Calculated properties

| Compound | Symmetry | System | Theory | Result |
|---|---|---|---|---|
| CoFe | - | (110) thin film, thickness ~10 Å, Ag replacing the outermost Fe atoms | PBE | electron work function 4.72 eV |
| AgCu₅Sn₂ | Pmm2, No. 25 | Li_Ag center, on 1 of 4 sublattice sites | PBEsol | energy of substitution -0.71 eV |
| CdZnAl₂Ga₂O₈ | Imm2, No. 44 | - | PBEsol | mean interatomic distance between aluminum and its 6 nearest neighbouring atoms 1.937 Å |
| (100) GaAl₄P₅ surface | I4̄, No. 82 | 17.4 Å slab | r2SCAN | conduction band minimum below the vacuum level 4.64 eV |